Simulation summary

crystal	space group	system	method	IPA optical dielectric constant
AlSF	P-6m2, No. 187	gap: HSE06, wavelength: 589, thickness: 500	PBE with independent particles and HSE06's gap	3.59